DFT results

With r²SCAN, we obtain for a (210)-oriented cubic ErTaRu$_2$ surface [No. 225] a work function of 3.59 eV. With r²SCAN, we obtain for a (312)-oriented tetragonal TaMo$_8$Fe surface [No. 83] a work function of 4.00 eV. Calculations on a (0001)-oriented rhombohedral TiWRe$_2$ surface [No. 166] with GGA-PBEsol yield a work function of 3.90 eV. Calculations on the (114) surface of PdAgAu [I41/amd] with r²SCAN yield a work function of 4.86 eV. With r²SCAN, we obtain for a (010)-oriented orthorhombic TiIr$_3$O$_8$ surface [No. 71] a work function of 6.05 eV. Calculations on the (11-20) surface of Dy3Er3Pb2B2 [R-3m] with r²SCAN yield a work function of 2.53 eV. With r²SCAN, we obtain for a (001)-oriented tetragonal CaMg$_8$Ag$_4$ surface [No. 139] a work function of 3.79 eV. With r²SCAN+rVV10, we obtain for a (103)-oriented orthorhombic MgSc$_2$S$_3$ surface [No. 71] a work function of 2.57 eV. Calculations on the (10-10) surface of MgTaN2 [P63/mmc] with r²SCAN yield a work function of 3.53 eV. With DFT-LDA, we obtain for a (101)-oriented monoclinic Mo$_4$C$_3$ surface [No. 12] a work function of 4.70 eV. With r²SCAN, we obtain for the (0001) surface of NbGe2 [P6222] a work function of 4.30 eV. Calculations on a (100)-oriented orthorhombic Cu$_6$Zn$_6$Al surface [No. 42] with r²SCAN yield a work function of 4.59 eV.